calcite-type ScBO₃, at 1.5 GPa by PBEsol => lattice constant a 4.756 Å, lattice constant c 15.14 Å, density 3.485 g/cm³, mean distance to the nearest neighbour 1.529 Å, shortest distance from B to its first shell of neighbours 1.382 Å, longest distance from B to its first shell of neighbours 1.382 Å [experiment: ScBO3 (calcite type, R-3c) at ambient pressure: density 3.45 g/cm³; ScBO3 (calcite, R-3c) at ambient pressure: a = 4.748, c = 15.262 Å]
alpha-Hf, -2% biaxial strain in the (0001) plane by PBEsol => lattice constant a 3.097 Å, lattice constant c 5.069 Å, density 14.08 g/cm³, mean distance to the nearest neighbour 3.097 Å, shortest distance from Hf to its first shell of neighbours 3.097 Å, longest distance from Hf to its first shell of neighbours 3.102 Å [experiment: unstrained Hf (hcp, P63/mmc): density 13.3 g/cm³ (298 K); unstrained Hf (hexagonal, P63/mmc): a = 3.206, c = 5.087 Å]
WMoC2 (Imm2) by PBEsol => lattice constant a 2.896 Å, lattice constant b 5.632 Å, lattice constant c 5.015 Å, density 12.34 g/cm³, mean distance to the nearest neighbour 2.184 Å
Zn2SeTe (P-4m2), -1.2% biaxial strain in the (001) plane by PBEsol => lattice constant a 4.096 Å, lattice constant c 5.917 Å, density 5.643 g/cm³, mean distance to the nearest neighbour 2.495 Å, shortest distance from Se to its first shell of neighbours 2.463 Å, longest distance from Se to its first shell of neighbours 2.463 Å